First-principles data

We ran r2SCAN+rVV10 on Ba3BiO3Cl3 (Pnma, No. 62) and found that its 1D u_rms(Ba) at 298 K is 0.117 Å, its 1D u_rms(Bi) at 298 K is 0.109 Å, its 1D u_rms(O) at 298 K is 0.122 Å and its 1D u_rms(Cl) at 298 K is 0.150 Å.

We ran r2SCAN on Sr2PdHfO6 (P21/c, No. 14) and found that its 1D u_rms(Sr) at 298 K is 0.083 Å, its 1D u_rms(Pd) at 298 K is 0.047 Å, its 1D u_rms(Hf) at 298 K is 0.054 Å and its 1D u_rms(O) at 298 K is 0.087 Å.

When ordered Sc2Te2.5S0.5 (C2/m, No. 12) is calculated with r2SCAN+rVV10, the 1D u_rms(Sc) at 298 K is 0.103 Å, the 1D u_rms(Te) at 298 K is 0.100 Å and the 1D u_rms(S) at 298 K is 0.094 Å.

When RbScHBP2O9 (P-1, No. 2) is calculated with r2SCAN, the 1D u_rms(Rb) at 298 K is 0.118 Å, the 1D u_rms(Sc) at 298 K is 0.076 Å, the 1D u_rms(H) at 298 K is 0.209 Å, the 1D u_rms(B) at 298 K is 0.083 Å, the 1D u_rms(P) at 298 K is 0.073 Å and the 1D u_rms(O) at 298 K is 0.099 Å.

When Y5Al3C4 (P4/mbm) is calculated with r2SCAN, the 1D u_rms(Y) at 298 K is 0.068 Å, the 1D u_rms(Al) at 298 K is 0.080 Å and the 1D u_rms(C) at 298 K is 0.075 Å.

When ludwigite-type Ni2GaO2(BO3) is calculated with r2SCAN+U, the 1D u_rms(Ni) at 298 K is 0.063 Å, the 1D u_rms(Ga) at 298 K is 0.061 Å, the 1D u_rms(B) at 298 K is 0.064 Å and the 1D u_rms(O) at 298 K is 0.068 Å.

When calcium fluoride (P42/mnm, No. 136) is calculated with r2SCAN, the 1D u_rms(Ca) at 298 K is 0.102 Å and the 1D u_rms(F) at 298 K is 0.137 Å.

We ran r2SCAN+U on double perovskite Ca2CoReO6 and found that its 1D u_rms(Ca) at 298 K is 0.085 Å, its 1D u_rms(Co) at 298 K is 0.070 Å, its 1D u_rms(Re) at 298 K is 0.057 Å and its 1D u_rms(O) at 298 K is 0.083 Å.